First-principles data

Task: estimate the r2SCANh result for chalcopyrite ZnGeSb2.
Answer: calculated band gap 0.60 eV

Q: What does r2SCAN give for Cu3ZnScTe4 (P-43m)?
A: The calculated band gap is 1.36 eV.